monoclinic La6NSe3S2 (C2/m, No. 12)
functional: PET-OMAD-S (machine-learned potential)
bulk modulus: 74 GPa

TiCoPtGa (I-4m2)
functional: DFT (PBEsol)
bulk modulus: 211 GPa

orthorhombic ZrSrBaS2Te2 (Cmcm, No. 63)
functional: PET-OMat-S+D3(BJ) (machine-learned potential)
bulk modulus: 49 GPa

hexagonal In3RhCa3Ge2 (P-62m, No. 189)
functional: MACE-MPA-0 (machine-learned potential)
bulk modulus: 58 GPa

rhombohedral GaAl3Mn3YO12 (R-3, No. 148)
functional: DFT (r2SCAN)
remark: not the ground state
bulk modulus: 229 GPa

InSeO3F (P-1)
functional: DFT (PBEsol)
bulk modulus: 46 GPa

Mg4Pt2GaSi (P-6m2)
functional: DFT (PBEsol)
bulk modulus: 102 GPa

orthorhombic Sn3PtSr (Fmm2, No. 42)
functional: DFT (PBEsol)
bulk modulus: 71 GPa

orthorhombic TaSrNO2 (Pmc21, No. 26)
functional: DFT (PBEsol)
bulk modulus: 173 GPa

trigonal CuYMgP2 (P3m1, No. 156)
functional: DFT (PBEsol)
bulk modulus: 82 GPa

trigonal Mo6NbTaTi (P312, No. 149)
functional: SevenNet-0 (machine-learned potential)
bulk modulus: 227 GPa

Rb2PdBr4Cl2 (I4/mmm)
functional: PET-OMAD-S (machine-learned potential)
bulk modulus: 13 GPa

tetragonal Ni2Co3Si5 (P4/mmm, No. 123)
functional: DFT (PBEsol)
bulk modulus: 218 GPa

monoclinic Zn3MgS2TeSe (Pm, No. 6)
functional: DFT (r2SCAN)
bulk modulus: 60 GPa

monoclinic Ti4C2SnPb (P2/m, No. 10)
functional: DFT (r2SCAN)
bulk modulus: 130 GPa

trigonal Mo2W2S3Te5 (P3m1, No. 156)
functional: rVV10
bulk modulus: 45 GPa

Fe2Mn (P-3m1)
functional: MEAM (force field)
bulk modulus: 147 GPa

tetragonal Ru3OsTa12 (I4/mmm, No. 139)
functional: PET-OMat-S (machine-learned potential)
bulk modulus: 223 GPa

tetragonal Al5Cu2Ni2Co (P4mm, No. 99)
functional: DFT (PBEsol)
bulk modulus: 157 GPa

tetragonal NiCo2Mo (I-4m2, No. 119)
functional: PET-OMat-S (machine-learned potential)
bulk modulus: 218 GPa

Sc2S2BrI (Pmm2)
functional: rVV10
bulk modulus: 28 GPa

monoclinic Si2S (P21/m, No. 11)
functional: r²SCAN+rVV10
bulk modulus: 41 GPa

monoclinic KC2N2I (C2/m, No. 12)
functional: DFT (r2SCAN)
bulk modulus: 13 GPa

orthorhombic SiGe3C4 (Amm2, No. 38)
functional: GFN1-xTB (tight binding)
bulk modulus: 164 GPa